First-principles data

rock-salt MgO, Sb at the Mg position, charge -1 by hybrid DFT (HSE06) => on-site IFC of Sb (softest axis) 14.2 eV/Å², middle eigenvalue of the on-site force-constant matrix of Sb 17.4 eV/Å², on-site force constant of Sb along the stiffest direction 17.4 eV/Å²